Simulation summary

(010)-oriented TaNb2W2Mo surface in Amm2, slab thickness = 9.0 Å; DFT (r2SCAN); work function: 4.7 eV
(110)-oriented Y2PdGa surface in P4/mmm, slab thickness = 7.4 Å; HISS; work function: 3.4 eV
(101)-oriented MgSc2Pd3 surface in P4/mmm, slab thickness = 9.3 Å; BLYP; work function: 3.2 eV
(10-10)-oriented Zr3Mn3Ge2Si surface in P-62m, slab thickness = 5.7 Å; hybrid DFT (HSE06) (remark: doubtful); work function: 3.5 eV
(100)-oriented Li2Ta3N5 surface in C2/m, slab thickness = 9.7 Å; r2SCAN+D3(BJ); work function: 3.0 eV
(110)-oriented AuAgCuIn3 surface in C2/m, slab thickness = 14.1 Å; DFT (r2SCAN); work function: 4.2 eV
(100)-oriented Ti5InBi2 surface in I4/mcm, slab thickness = 10.6 Å; DFT-LDA; work function: 4.3 eV
AgCu4Al2, (100) film, slab thickness of about 8 Å, indexed in the ordered cell, Ag atoms nearest the surface replaced with Ni; hybrid DFT (HSE06); work function: 4.1 eV
Nb6VPd in I4/mmm, (100) surface, 6.9 Å film; hybrid DFT (HSE06); work function: 4.5 eV
SrCuGe in I41md, (110) surface, 7.6 Å film; hybrid DFT (HSE06); work function: 3.4 eV
(10-10)-oriented La2Rh3Ge surface in P63/mmc, slab thickness = 14.6 Å; hybrid DFT (HSE06); work function: 2.9 eV
(110)-oriented V5RuFe4 surface in P4/mmm, slab thickness = 8.1 Å; DFT (PBEsol); work function: 4.6 eV
RbMnSe2 in I-4m2, (100) surface, 5.9 Å film; vdW-DF-cx (remark: doubtful); work function: 3.5 eV
YAu2Al2 in I4/mmm, (100) surface, 6.1 Å film; DFT (PBEsol); work function: 4.1 eV
(110)-oriented CrRh2Te4 surface in C2/m, slab thickness = 11.3 Å; DFT (PBEsol); work function: 4.8 eV
(110)-oriented RhNi3Si2 surface in Pmc21, slab thickness = 9.6 Å; DFT-LDA; work function: 4.9 eV
(010)-oriented La2RhSn4 surface in Amm2, slab thickness = 9.2 Å; optB88-vdW; work function: 3.6 eV
(0001)-oriented Au2Cu3 surface in R-3m, slab thickness = 10.7 Å; hybrid DFT (HSE06) (remark: doubtful); work function: 4.5 eV
(100)-oriented Ba2Bi surface in I4/mmm, slab thickness = 7.8 Å; DFT (PBEsol); work function: 2.6 eV
NbWS3Se, Se_{S}⁰ center (site 2 of 3) in a sheet, 36-atom supercell; DFT (PBEsol) (remark: doubtful); work function: 5.8 eV
(010)-oriented Ta2Rh3 surface in Fdd2, slab thickness = 13.1 Å; DFT-LDA; work function: 4.4 eV
TaNbSi, (110) film, approximately 9 Å in thickness, {112}-oriented in the parent tetragonal frame, zirconium in place of the outermost tantalum; DFT (PBEsol); work function: 3.6 eV
(001)-oriented Pd3PtGe2 surface in C2/c, slab thickness = 7.6 Å; mBEEF; work function: 4.7 eV
(010)-oriented BaAg surface in Pnma, slab thickness = 9.7 Å; DFT (r2SCAN); work function: 2.5 eV